DFT results

- lithium calcium bismuth telluride LiCaBiTe (P4/nmm): r²SCAN+rVV10 formation energy from the elements -1.1 eV per atom
- barium ruthenium phosphide BaRu2P2 (I4/mmm): PBEsol with the coupling to phonons Sommerfeld coefficient 4.47 mJ/(mol K²)